DFT results

hafnium molybdenum silicide (HfMoSi) in P-62m by r2SCAN meta-GGA => density 10.20 g/cm³, mean distance to the nearest neighbour 2.622 Å, lattice constant a 7.032 Å, lattice constant c 3.450 Å, mean distance from the Hf site to its 11 nearest neighbours 2.889 Å
V-Pt-Zn compound V2Pt3Zn in P4/mmm, -0.75% uniaxial strain along [001] by DFT-LDA => density of states within about 0.2 eV of the Fermi level 0.590 states/eV per atom, energy relative to the unstrained cell 0.754 meV/atom, uniaxial stress, positive in tension -2.117 GPa
CuZnHgBS4 in I-4 by DFT-LDA => mean electron effective mass 0.17 electron masses
orthorhombic CrB by DFT (PBEsol) (remark: without LO-TO splitting) => highest zone-center phonon frequency 838 cm⁻¹